Task: estimate the r2SCAN result for monoclinic NaTiVN₃ [Pc].
Answer: magnetic moment 0.0 μB per atom

Q: What does r2SCANh give for monoclinic K₂NaCr₃H₁₂ [C2/c]?
A: The volume is 11 Å³ per atom.

Q: What does r2SCAN+rVV10 give for triclinic GdBi₃O₆ [P1̄]?
A: The volume is 17 Å³ per atom.

Q: What does r2SCAN+U give for orthorhombic CsNiCoF₆ [Imma]?
A: The largest atomic moment is 3.13 μB, the magnetisation is 0.17 T and the lead of parallel spins over the best other order is -59.6 meV per magnetic atom.